Computed values

| Compound | Space group | Method | Remark | Lowest optical phonon at the zone centre (negative if imaginary) [cm⁻¹] |
|---|---|---|---|---|
| AlNi₇ | I4/mmm | HSE06 | doubtful | -556.6 |
| InSnCu₂Au₂ | I4mm | HSE06 | - | 54.68 |